Relaxed structures from a DFT study of interstitial H near the interface of orthorhombic HfO2(100) on amorphous SiO2

They can include metastable forms and reference structures, such as a clean host or a free molecule. Learned potentials proposed many of the starting structures, and made any amorphous part.

A periodic cell (HHf50O174Si37, charge +1), relaxed in HSE06:
262
Lattice="11.2608 0 0 0.0512 11.2991 0 0 0 25.829" pbc="T T T"
O 9.649 7.959 0.012
O 11.171 10.212 0.041
O 6.719 1.067 0.151
O 2.873 6.002 0.155
O 4.938 7.639 0.216
O 9.278 1.894 0.294
O 0.341 6.748 0.324
O 7.241 8.831 0.269
O 4.872 4.133 0.432
O 2.453 10.908 0.386
Hf 2.41 1.822 0.939
Hf 9.083 4.099 0.946
Hf 1.092 4.942 0.944
Hf 3.551 9.281 1.079
Hf 11.259 8.558 1.183
Hf 4.622 5.869 1.274
Hf 6.813 10.673 1.253
Hf 10.431 0.594 1.427
Hf 5.889 2.778 1.353
Hf 8.201 7.365 1.4
O 4.231 1.588 1.787
O 10.873 3.689 1.848
O 8.763 10.69 1.756
O 6.555 6.176 1.882
O 1.859 8.416 1.901
O 0.95 1.078 2.447
O 7.68 3.309 2.421
O 2.024 3.379 2.435
O 5.328 10.041 2.403
O 8.861 5.578 2.578
O 4.161 7.868 2.644
O 9.897 7.889 2.553
O 6.475 1 2.723
O 3.232 5.553 2.658
O 11.004 10.175 2.671
O 0.734 6.105 2.949
O 5.307 3.969 3.045
O 7.491 8.618 2.995
O 3.029 10.668 3.022
O 9.778 1.608 3.111
Hf 4.603 0.495 3.589
Hf 0.273 2.822 3.599
Hf 7.039 5.079 3.634
Hf 2.424 7.279 3.6
Hf 9.248 9.643 3.698
Hf 7.933 1.794 4.006
Hf 3.433 4.039 4.002
Hf 10.276 6.261 4.005
Hf 5.643 8.541 3.953
Hf 1.271 10.819 3.967
O 3.501 1.947 4.466
O 10.316 4.209 4.522
O 5.817 6.485 4.487
O 1.267 8.734 4.51
O 8.088 11.043 4.534
O 0.525 1.266 5.011
O 9.547 8.059 5.049
O 5.062 10.302 5.015
O 7.29 3.542 5.053
O 2.754 5.787 5.111
O 1.683 3.52 5.212
O 8.446 5.792 5.205
O 3.943 8.035 5.246
O 10.685 10.321 5.245
O 6.172 1.28 5.309
O 4.669 4.235 5.723
O 0.182 6.495 5.728
O 6.936 8.778 5.685
O 2.47 11.028 5.715
O 9.141 2.01 5.754
Hf 0.084 8.579 6.243
Hf 2.309 1.773 6.25
Hf 9.082 4.056 6.268
Hf 4.572 6.302 6.253
Hf 6.84 10.833 6.256
Hf 10.329 0.608 6.58
Hf 5.854 2.852 6.638
Hf 1.37 5.095 6.635
Hf 8.1 7.384 6.576
Hf 3.652 9.623 6.592
O 6.412 6.198 7.118
O 1.922 8.51 7.138
O 4.125 1.733 7.188
O 10.906 3.946 7.165
O 8.649 10.773 7.173
O 0.831 1.118 7.568
O 9.873 7.919 7.637
O 5.407 10.189 7.638
O 7.622 3.418 7.706
O 3.157 5.623 7.677
O 8.766 5.652 7.825
O 4.275 7.932 7.848
O 11.007 10.155 7.796
O 1.993 3.359 7.906
O 6.513 1.143 7.95
O 0.781 6.223 8.347
O 7.516 8.514 8.34
O 9.747 1.725 8.417
O 5.266 3.932 8.415
O 3.083 10.766 8.361
Hf 2.507 7.386 8.841
Hf 4.736 0.617 8.921
Hf 0.183 2.846 8.899
Hf 6.944 5.184 8.88
Hf 9.205 9.687 8.855
Hf 1.229 10.765 9.107
Hf 10.184 6.386 9.163
Hf 7.908 1.905 9.324
Hf 3.447 3.994 9.288
Hf 5.696 8.657 9.27
O 5.686 6.557 9.687
O 1.232 8.715 9.659
O 10.316 4.324 9.832
O 3.538 1.939 9.962
O 8.268 11.21 9.961
O 0.66 1.198 10.068
O 2.732 5.782 10.228
O 9.589 8.124 10.234
O 5.157 10.415 10.23
O 10.686 10.334 10.332
O 7.288 3.692 10.392
O 8.4 5.942 10.382
O 3.879 8.139 10.532
O 6.176 1.438 10.601
O 1.613 3.507 10.58
O 4.633 4.276 11.036
O 0.036 6.521 11.028
O 6.986 8.907 10.957
O 9.133 2.202 11.138
O 2.283 10.794 11.1
Hf 4.476 6.353 11.405
Hf 0.141 8.639 11.411
Hf 2.188 1.514 11.465
Hf 9.021 4.253 11.472
Hf 9.942 0.402 11.642
Hf 6.714 10.917 11.646
Hf 1.272 5.179 11.717
Hf 8.218 7.527 11.824
Hf 5.905 3.028 12.079
O 6.386 6.321 12.141
O 1.81 8.214 12.321
Hf 3.352 9.448 12.264
O 10.851 4.018 12.512
O 0.312 1.49 12.564
O 8.445 11.034 12.569
O 2.926 5.808 12.79
O 3.473 1.047 12.935
O 9.906 8.127 12.889
O 10.966 10.29 12.906
O 8.789 5.775 12.976
O 5.149 10.355 13.044
O 6.079 1.255 13.104
O 7.478 3.776 13.19
O 4.605 7.65 13.168
O 1.889 3.349 13.253
Si 0.298 2.863 13.383
O 7.283 8.224 13.533
O 4.551 3.45 13.555
Si 6.105 7.173 13.56
Si 4.773 0.512 13.753
O 0.805 5.927 13.88
Si 10.325 9.268 13.995
Si 7.818 5.113 14.124
H 0.116 6.559 14.113
O 2.728 9.882 14.139
Si 2.392 6.178 14.313
Si 3.182 3.518 14.355
O 6.482 5.955 14.598
O 10.988 2.669 14.827
O 0.345 8.661 14.782
O 2.928 4.913 15.139
O 9.205 9.59 15.108
O 2.596 7.48 15.188
Si 1.91 8.963 15.153
O 4.737 0.682 15.376
O 2.846 2.369 15.44
O 8.707 4.961 15.459
O 0.349 0.293 15.953
Si 11.003 1.765 16.167
Si 4.08 1.835 16.342
O 9.497 7.332 16.395
O 5.019 3.164 16.503
O 9.452 1.579 16.561
Si 9.193 8.921 16.604
Si 9.374 5.754 16.718
O 1.809 9.55 16.667
O 10.779 5.018 17.043
Si 0.565 10.472 17.137
O 0.538 2.631 17.27
O 7.452 3.092 17.275
O 7.772 9.118 17.397
O 10.439 9.638 17.37
Si 5.996 3.595 17.718
O 3.649 1.399 17.843
Si 8.641 2.176 17.821
Si 11.043 3.799 18.098
O 6.055 5.167 18.126
O 8.587 5.569 18.089
O 0.837 0.005 18.483
O 8.013 0.957 18.65
O 9.685 3.094 18.662
Si 7.049 8.897 18.866
O 5.524 2.757 19.009
Si 7.295 5.804 18.994
O 5.435 9.034 19.142
Si 4.225 1.853 19.312
O 0.668 4.293 19.322
O 7.29 7.372 19.283
O 1.248 6.868 19.656
Si 8.406 0.085 19.946
O 7.756 9.939 19.874
Si 0.319 10.918 19.949
O 0.543 9.341 20.033
O 10.031 11.231 20.023
O 4.695 0.546 20.106
O 3.269 2.662 20.355
O 7.439 5.05 20.404
Si 1.152 5.41 20.351
O 3.064 8.683 20.373
Si 1.529 8.2 20.537
Si 4.667 8.763 20.569
O 2.625 5.094 20.895
O 0.973 0.438 21.125
O 7.973 0.901 21.241
O 5.066 4.34 21.195
O 5.182 7.423 21.32
Si 3.552 3.897 21.402
O 0.178 5.49 21.645
Si 4.675 0.174 21.685
Si 6.564 4.609 21.685
O 5.038 9.903 21.661
O 1.046 7.915 22.06
O 3.253 0.442 22.339
O 7.209 3.258 22.261
Si 7.226 1.663 22.411
Si 1.683 0.652 22.541
O 5.739 1.051 22.521
O 6.481 5.765 22.818
Si 0.441 6.599 22.803
Si 5.454 7.019 22.865
O 3.348 3.661 22.997
O 1.377 2.121 23.145
O 4.077 6.695 23.63
O 10.347 6.739 23.662
O 6.167 8.216 23.72
O 1.243 10.866 23.651
O 8.081 1.393 23.764
O 1.606 6.211 23.837
Si 2.504 2.834 24.107
Si 2.814 6.947 24.64
O 3.313 1.73 24.941
Si 10.147 6.414 25.25
O 2.644 8.468 25.157
Si 5.872 8.669 25.221
Si 1.153 11.052 25.233
Si 7.91 1.909 25.254
O 1.874 3.558 25.476
O 10.639 4.768 25.506
O 7.42 3.405 25.62
O 5.205 10.091 25.619
O 0.592 1.216 25.757
O 8.605 5.871 25.808

A periodic cell (HHf100O348Si74, charge +1), relaxed in HSE06:
523
Lattice="11.312 11.2991 0 -11.2096 11.2991 0 0 0 25.829" pbc="T T T"
O -1.62 7.971 0.008
O -0.102 10.225 0.039
O -1.565 19.272 0.014
O -0.042 21.521 0.041
O 6.762 12.376 0.15
O 2.923 17.313 0.149
O 2.867 6.012 0.164
O -6.324 7.648 0.218
O 4.932 7.646 0.217
O -4.497 12.381 0.151
O 0.332 6.761 0.325
O -4.024 8.848 0.271
O 7.234 8.842 0.264
O -1.938 13.212 0.298
O 9.322 13.203 0.288
O 0.392 18.065 0.322
O -8.812 10.922 0.39
O 2.441 10.918 0.381
O -6.343 15.447 0.429
O 4.918 15.446 0.426
Hf -2.187 4.112 0.947
Hf 1.083 4.955 0.948
Hf -8.808 13.135 0.942
Hf 2.45 13.133 0.941
Hf -2.132 15.415 0.95
Hf 1.142 16.259 0.953
Hf -7.714 9.294 1.084
Hf 3.542 9.293 1.08
Hf -0.011 8.572 1.183
Hf 0.043 19.871 1.19
Hf 4.616 5.879 1.283
Hf -4.456 10.688 1.256
Hf 6.806 10.683 1.254
Hf 4.666 17.177 1.279
Hf -3.068 7.378 1.4
Hf -0.788 11.907 1.43
Hf 10.474 11.907 1.428
Hf -5.329 14.092 1.355
Hf 5.93 14.09 1.352
Hf -3.016 18.678 1.401
O -0.397 3.698 1.845
O -2.506 10.707 1.755
O 8.757 10.705 1.752
O -6.987 12.903 1.788
O 4.273 12.902 1.784
O -0.343 15.004 1.848
O -4.712 6.189 1.88
O 1.85 8.429 1.897
O -4.659 17.489 1.881
O 1.905 19.729 1.898
O 0.942 1.092 2.448
O 2.015 3.394 2.432
O -5.943 10.055 2.402
O 5.317 10.054 2.398
O 0.992 12.39 2.445
O -3.537 14.623 2.42
O 7.72 14.621 2.418
O 2.066 14.689 2.435
O -2.407 5.59 2.574
O -7.108 7.879 2.644
O -1.373 7.903 2.551
O 4.151 7.881 2.641
O -2.356 16.891 2.578
O -1.322 19.203 2.555
O 3.222 5.566 2.662
O -0.267 10.188 2.67
O -4.745 12.314 2.723
O 6.515 12.313 2.72
O 3.262 16.865 2.65
O -0.214 21.489 2.672
O 0.724 6.116 2.945
O 0.773 17.422 2.946
O -3.779 8.634 2.991
O 7.481 8.638 2.988
O -8.241 10.681 3.024
O 3.019 10.682 3.015
O -5.912 15.288 3.04
O 5.345 15.292 3.035
O -1.492 1.621 3.109
O -1.44 12.923 3.111
Hf 0.263 2.837 3.602
Hf -4.23 5.094 3.635
Hf 2.416 7.292 3.603
Hf -6.616 11.81 3.595
Hf 4.645 11.807 3.59
Hf 0.313 14.134 3.603
Hf -4.178 16.392 3.638
Hf 2.467 18.594 3.604
Hf -2.022 9.656 3.702
Hf 9.24 9.658 3.703
Hf 3.423 4.054 4.008
Hf -0.994 6.276 4.006
Hf -5.626 8.556 3.957
Hf 5.635 8.554 3.954
Hf -9.999 10.835 3.972
Hf 1.263 10.831 3.967
Hf -3.288 13.106 4.011
Hf 7.974 13.106 4.008
Hf 3.473 15.354 4.003
Hf -0.943 17.575 4.01
O -0.957 4.222 4.518
O -5.454 6.5 4.483
O 5.809 6.499 4.483
O 1.257 8.749 4.504
O -3.185 11.057 4.531
O 8.075 11.057 4.529
O -7.72 13.261 4.464
O 3.543 13.262 4.46
O -0.901 15.522 4.522
O 1.305 20.048 4.506
O 0.514 1.283 5.014
O -1.725 8.073 5.044
O -6.211 10.317 5.016
O 5.053 10.315 5.01
O 0.567 12.578 5.009
O 7.329 14.855 5.05
O -1.674 19.373 5.049
O 2.745 5.803 5.111
O -3.93 14.855 5.052
O 2.794 17.1 5.107
O 1.674 3.535 5.209
O -2.825 5.806 5.198
O 3.933 8.048 5.241
O -7.33 8.05 5.244
O -0.583 10.334 5.244
O 1.725 14.832 5.212
O -2.77 17.104 5.205
O -0.534 21.637 5.246
O -5.047 12.593 5.309
O 6.212 12.593 5.305
O 0.175 6.51 5.721
O -4.336 8.794 5.679
O 6.928 8.791 5.681
O -8.804 11.044 5.717
O 2.464 11.044 5.709
O -6.551 15.547 5.719
O 4.71 15.549 5.718
O 0.226 17.809 5.727
O -2.076 13.323 5.751
O 9.18 13.322 5.752
Hf 0.077 8.592 6.247
Hf 0.123 19.896 6.248
Hf -2.188 4.072 6.271
Hf 4.559 6.318 6.259
Hf -4.433 10.849 6.262
Hf 6.83 10.848 6.258
Hf -8.913 13.09 6.258
Hf 2.351 13.085 6.252
Hf -2.14 15.368 6.273
Hf 4.609 17.617 6.255
Hf 1.361 5.111 6.641
Hf -3.173 7.399 6.576
Hf -7.621 9.64 6.597
Hf 3.641 9.635 6.593
Hf -0.889 11.92 6.584
Hf 10.372 11.927 6.591
Hf -5.374 14.165 6.647
Hf 5.894 14.165 6.638
Hf 1.409 16.407 6.639
Hf -3.122 18.695 6.581
O -4.864 6.214 7.113
O 1.914 8.527 7.132
O -4.806 17.504 7.109
O 1.962 19.819 7.133
O -0.362 3.96 7.158
O -2.622 10.789 7.166
O 8.64 10.787 7.168
O -7.097 13.035 7.184
O 4.166 13.046 7.182
O -0.314 15.259 7.167
O 0.826 1.133 7.575
O -1.399 7.933 7.627
O -5.867 10.203 7.64
O 5.396 10.202 7.631
O 0.875 12.431 7.568
O -1.344 19.228 7.635
O 3.147 5.64 7.677
O -3.599 14.724 7.702
O 7.662 14.732 7.703
O 3.196 16.937 7.675
O -2.512 5.668 7.811
O -7 7.946 7.846
O 4.268 7.943 7.84
O -0.264 10.171 7.795
O -2.455 16.961 7.827
O -0.213 21.469 7.797
O 1.986 3.376 7.906
O -4.711 12.453 7.95
O 6.554 12.456 7.943
O 2.034 14.672 7.907
O 0.771 6.239 8.336
O -3.762 8.529 8.33
O 7.508 8.527 8.332
O 0.82 17.535 8.345
O -1.521 1.739 8.415
O -8.191 10.777 8.363
O 3.073 10.781 8.356
O -1.471 13.038 8.414
O -5.965 15.24 8.415
O 5.303 15.244 8.411
Hf 2.545 18.7 8.845
Hf 0.181 2.875 8.916
Hf -4.329 5.203 8.882
Hf 2.502 7.396 8.853
Hf -2.066 9.697 8.855
Hf 9.193 9.701 8.855
Hf -6.488 11.934 8.93
Hf 4.78 11.93 8.92
Hf 0.228 14.152 8.904
Hf -4.285 16.489 8.885
Hf -10.044 10.79 9.118
Hf 1.222 10.767 9.116
Hf -1.087 6.396 9.159
Hf -1.036 17.696 9.167
Hf 3.416 4.018 9.322
Hf -5.58 8.672 9.273
Hf 5.687 8.666 9.27
Hf -3.31 13.209 9.326
Hf 7.952 13.222 9.323
Hf 3.489 15.307 9.294
O 1.216 8.728 9.647
O -5.597 6.572 9.682
O 5.692 6.574 9.677
O 1.267 20.027 9.653
O -0.99 4.33 9.802
O -0.893 15.636 9.84
O -3.01 11.215 9.95
O 8.252 11.223 9.952
O -7.687 13.249 9.972
O 3.579 13.25 9.958
O 0.64 1.225 10.076
O 0.696 12.503 10.072
O 2.735 5.811 10.234
O -1.697 8.136 10.215
O -6.127 10.43 10.236
O 5.159 10.43 10.219
O 2.764 17.095 10.226
O -1.63 19.435 10.231
O -0.586 10.337 10.333
O -0.54 21.647 10.328
O -2.883 5.956 10.369
O -3.921 14.994 10.386
O 7.318 15.008 10.388
O -2.815 17.247 10.383
O -7.398 8.162 10.534
O 3.88 8.157 10.51
O 1.603 3.534 10.593
O -5.043 12.745 10.596
O 6.213 12.754 10.594
O 1.654 14.812 10.582
O -4.293 8.916 10.948
O 0.001 6.538 10.994
O 6.983 8.922 10.952
O -6.561 15.585 11.03
O 4.664 15.592 11.036
O 0.08 17.836 11.03
O -2.158 2.208 11.128
O -9.025 10.811 11.092
O 2.291 10.806 11.099
O -2.077 13.505 11.137
Hf 4.459 6.369 11.411
Hf 0.121 8.628 11.413
Hf 4.505 17.676 11.41
Hf 0.186 19.957 11.411
Hf -2.25 4.267 11.466
Hf 2.234 12.813 11.466
Hf -9.049 12.858 11.48
Hf -2.198 15.556 11.472
Hf -4.55 10.92 11.644
Hf 6.702 10.935 11.64
Hf 9.978 11.717 11.64
Hf -1.259 11.704 11.651
Hf 1.303 16.482 11.717
Hf 1.242 5.26 11.824
Hf -3.058 7.534 11.822
Hf -3 18.836 11.819
O -4.9 6.324 12.136
Hf -5.319 14.325 12.079
Hf 5.951 14.352 12.075
O -4.83 17.641 12.14
O 1.811 8.192 12.272
Hf 3.348 9.431 12.282
Hf -7.932 9.506 12.265
O 1.856 19.545 12.324
O -0.437 3.986 12.472
O -0.373 15.321 12.525
O 0.274 1.48 12.573
O -2.82 11.048 12.562
O 8.43 11.046 12.568
O 0.366 12.8 12.572
O 3.024 5.787 12.805
O 2.951 17.124 12.783
O -1.397 8.171 12.858
O -0.294 10.296 12.908
O -7.741 12.268 12.906
O -1.307 19.426 12.889
O -0.262 21.593 12.901
O -2.495 5.787 12.957
O 5.14 10.389 13.037
O 3.507 12.376 12.953
O -2.433 17.081 12.973
O 4.62 7.723 13.131
O -6.095 10.329 13.052
O -5.134 12.54 13.094
O 6.121 12.583 13.1
O 1.9 3.258 13.221
O -6.677 7.643 13.183
O -3.756 15.089 13.19
O 7.525 15.082 13.19
O 1.928 14.673 13.266
Si 0.282 2.87 13.373
Si 0.344 14.17 13.396
Si 6.096 7.206 13.549
O -3.999 8.228 13.525
O 7.288 8.241 13.53
O -6.678 14.684 13.549
Si -5.172 7.173 13.56
O 4.596 14.776 13.555
O 0.816 5.822 13.746
Si -6.433 11.789 13.747
Si 4.818 11.839 13.75
O 0.84 17.243 13.883
Si -0.941 9.262 13.995
Si -0.901 20.573 13.992
Si -3.44 5.123 14.12
O 2.725 9.835 14.142
Si -3.415 16.431 14.116
H 0.152 17.88 14.105
O -8.546 9.899 14.154
Si 2.291 6.096 14.292
Si 2.429 17.501 14.31
Si 3.16 3.483 14.351
Si 3.228 14.843 14.356
O -4.781 5.958 14.597
O -4.747 17.283 14.591
O -0.266 2.695 14.828
O 0.329 8.697 14.797
O -0.225 13.96 14.841
O 0.379 19.979 14.79
O 2.895 4.857 15.144
Si 1.9 8.898 15.147
O -2.066 9.599 15.105
O 9.185 9.597 15.102
O 2.975 16.241 15.137
O 2.559 7.413 15.158
O 2.624 18.797 15.198
Si 1.943 20.28 15.164
O -6.462 11.96 15.371
O 4.785 12.003 15.375
O -8.373 13.616 15.43
O -2.556 4.967 15.456
O 2.899 13.701 15.451
O -2.526 16.274 15.453
O -10.873 11.604 15.945
O 0.432 11.594 15.967
Si -0.25 1.787 16.16
Si -0.2 13.053 16.18
Si -7.134 13.109 16.332
Si 4.134 13.156 16.343
O -1.777 7.347 16.414
O -1.724 18.64 16.395
O -6.202 14.444 16.491
O 5.083 14.477 16.511
Si -2.057 8.936 16.6
O -1.751 12.855 16.578
O 9.511 12.904 16.556
Si -2.039 20.229 16.596
Si -1.871 5.765 16.701
O 1.83 9.509 16.662
O -9.48 9.566 16.682
Si -1.851 17.061 16.709
O -0.473 5.026 17.043
O -0.448 16.318 17.036
Si 0.6 10.447 17.126
Si 0.583 21.79 17.136
O -3.764 14.389 17.25
O 0.55 2.642 17.269
O 0.58 13.932 17.287
O 7.511 14.386 17.304
O 7.745 9.12 17.387
O -3.476 9.152 17.404
O -0.807 9.647 17.366
O -0.804 20.956 17.369
Si -5.223 14.885 17.699
Si 6.056 14.902 17.73
O -7.559 12.68 17.84
O 3.703 12.717 17.844
Si -2.581 13.474 17.814
Si 8.714 13.48 17.831
Si -0.205 3.812 18.094
O -2.663 5.564 18.077
Si -0.186 15.104 18.098
O -5.167 16.456 18.109
O 6.115 16.475 18.132
O -2.635 16.878 18.082
O -10.438 11.34 18.48
O 0.95 11.26 18.482
O -1.555 3.098 18.673
O 8.118 12.24 18.654
O -3.238 12.278 18.658
O -1.546 14.401 18.657
Si -4.19 8.912 18.868
Si 7.027 8.9 18.858
Si -3.946 5.813 18.985
O -5.69 14.055 18.998
O 5.577 14.067 19.021
Si -3.935 17.102 18.978
O -5.805 9.045 19.149
O 5.417 9.052 19.146
O 0.681 4.309 19.319
O -3.948 7.383 19.274
O 7.252 7.371 19.267
Si -6.988 13.15 19.305
Si 4.276 13.164 19.315
O 0.695 15.603 19.325
O 1.306 18.17 19.65
O 1.248 6.888 19.669
O -3.486 9.949 19.887
O 7.752 9.929 19.867
Si 0.325 10.928 19.935
O -1.218 11.281 19.942
Si -2.797 11.402 19.936
Si 8.459 11.37 19.963
O 0.627 20.647 19.994
Si 0.366 22.22 19.958
O 0.503 9.349 20.085
O 10.025 11.196 20.124
O -6.519 11.848 20.108
O 4.739 11.854 20.109
O -7.945 13.963 20.346
O -3.817 5.066 20.403
Si 1.158 5.423 20.351
O -8.179 8.675 20.374
O 3.046 8.719 20.383
O 3.321 13.971 20.361
O -3.782 16.355 20.391
Si 1.192 16.715 20.351
Si 1.593 19.503 20.526
Si 1.517 8.217 20.556
Si -6.577 8.769 20.571
Si 4.652 8.783 20.574
O 2.633 5.104 20.891
O 2.662 16.395 20.9
O -10.202 11.729 21.119
O 1.003 11.76 21.121
O 7.975 12.194 21.236
O -6.143 15.626 21.194
O 5.112 15.664 21.195
O -6.058 7.432 21.322
O 5.159 7.437 21.322
O -3.194 12.204 21.254
Si 3.548 3.897 21.396
Si 3.601 15.207 21.407
O 0.185 5.494 21.647
O 0.219 16.81 21.644
O -6.218 9.91 21.666
O 5.036 9.918 21.667
Si -6.527 11.481 21.687
Si 4.712 11.486 21.689
Si -4.647 15.912 21.677
Si 6.615 15.923 21.679
O 1.089 19.235 22.045
O 1.058 7.914 22.082
O 7.252 14.565 22.248
O 3.284 11.742 22.333
O -3.986 14.567 22.251
O -7.94 11.754 22.358
Si -3.963 12.972 22.407
Si 7.255 12.972 22.411
Si -9.514 11.955 22.545
Si 1.716 11.968 22.537
O -5.45 12.358 22.507
O 5.763 12.374 22.533
O -4.774 5.771 22.822
Si 0.443 6.597 22.812
O -4.737 17.073 22.805
Si 0.49 17.921 22.799
Si -5.799 7.027 22.87
Si 5.442 7.024 22.864
O 3.341 3.665 22.992
O 3.4 14.969 23.001
O 1.375 2.124 23.142
O 1.422 13.439 23.142
O 4.07 6.694 23.633
O 1.222 10.885 23.647
O 4.131 18.006 23.626
O -0.917 6.743 23.662
O -5.09 8.224 23.726
O 6.156 8.22 23.719
O -10.013 10.872 23.653
O -0.863 18.059 23.664
O 1.602 6.203 23.849
O -3.124 12.708 23.769
O 8.117 12.703 23.759
O 1.659 17.535 23.826
Si 2.498 2.844 24.107
Si 2.549 14.146 24.11
Si 2.809 6.95 24.645
Si 2.868 18.261 24.637
O -7.901 13.042 24.944
O 3.353 13.037 24.941
O 2.639 8.474 25.153
Si -5.393 8.681 25.225
Si 5.863 8.677 25.221
Si -10.111 11.062 25.236
Si 1.139 11.066 25.231
O 2.701 19.782 25.154
Si -1.122 6.425 25.251
Si -3.305 13.225 25.258
Si 7.952 13.218 25.252
Si -1.064 17.729 25.251
O 1.865 3.57 25.473
O -0.631 4.78 25.507
O 1.921 14.871 25.478
O -0.573 16.085 25.508
O -6.061 10.102 25.619
O 5.196 10.099 25.616
O -3.796 14.721 25.62
O 7.463 14.714 25.617
O 0.586 1.227 25.756
O -2.664 5.883 25.806
O 0.632 12.53 25.756
O -2.608 17.186 25.806
